DFT results

* CuPd3O4 in Pnnm, temperature: 300: r2SCAN+U Γ_4ph/Γ_total of heat-carrying phonons at room temperature (r2SCAN+U, BTE) 9.0 %, MFP above which phonons contribute half of κ_L at room temperature from the Boltzmann transport equation with r²SCAN+U 167.3 nm, enhancement of lattice thermal conductivity by isotopic purification at room temperature (r2SCAN+U) 8.5 %
* TbVB4 in Pbam: PBEsol bulk resistivity at room temperature 42.3 μΩ cm
* InSbSi2Te6 in R3, temperature: 600, bands: hse06, carriers: electrons, doping: 19: perturbation theory (r2SCAN) high-frequency dielectric constant used as input to AMSET 13.3
* AlB2-type LuB2: r2SCAN incompressibility 183 GPa
* alphaII-VO(PO4): r2SCAN+U ΔH_f -2.40 eV/atom; vs experimental value: VO(PO4) (phase not stated): formation enthalpy = -1658.5 kJ/mol (298 K)
* NaFeAlH6 in P42/mmc: HSE06 theoretical band gap 2.96 eV
* LiCuSi in Pnma, wavelength: 532, thickness: 10: PBEsol, from the optical spectrum plasma frequency ω_p of the free electrons 5.15 eV
* CuBe2AlSe4 in I-4: r2SCAN cell volume per atom 19.3 Å3/atom
* Tl2Ba2Mg11Sb2F34 in P-1: DD-r2SCANH with spin-orbit coupling smallest vertical gap relative to the band gap E_g, both from DD-r2SCANH 0.05 eV
* Ba6IrPtBi in P312: r2SCAN+rVV10 shear modulus 3 GPa, tensile modulus 9 GPa
* SrAg4In8 in I4/mmm: Meep, on r2SCAN contrast of the reticle's dense line/space pattern 94.9 %, two-pitch best-focus delta of the mask 19.5 nm
* NaNO in P21/c: r2SCAN+rVV10 shear modulus 24 GPa, tensile modulus 61 GPa
* BaLa4Si3O13 in P63: r2SCAN calculated density 5.38 g cm⁻³, signed distance to the hull of all other phases (positive above) -23 meV atom⁻¹, cohesive energy of the solid 6.81 eV/atom
* Ag5Pb2O6(10-10) surface in P-31m: r2SCAN surface energy 0.53 J/m^2
* SrMg2Cd3 in P6/mmm: r2SCAN incompressibility 42 GPa
* DyLuNi3P3O in P4/nmm: r2SCAN (remark: 4f moments left out) total magnetic moment per atom 0.00 Bohr magnetons per atom